DFT results

With ωB97M-V with measured sublimation enthalpies and rev-vdW-DF2's formation energy of the solid, we obtain for the reaction Sc(acac)3(g) + 3 [AlH(CH3)2]2(g) → Al3Sc(s) + 3 Al(acac)(CH3)2(g) + 6 CH4(g) (acac: acetylacetonate) (remark: this method missed its lab check) a reaction enthalpy at 298 K of -3.63 eV.
With ωB97M-V with measured sublimation enthalpies, we obtain for the reaction Ru(dmbd)(CO)3(g) + 5/4 CH3CH2OH(g) → Ru(s) + 5/4 dmbd(g) + 5/4 CH3CHO(g) + 3/2 CO2(g) (dmbd: 2,3-dimethylbutadiene) (remark: this method missed its lab check) a reaction enthalpy at 298 K of -0.29 eV.